Computed values

r2SCAN run on silver (Ag), (001)-oriented surface, 4.1 Å film finished: DOS near EF (about ±0.2 eV) = 0.311 states/eV per atom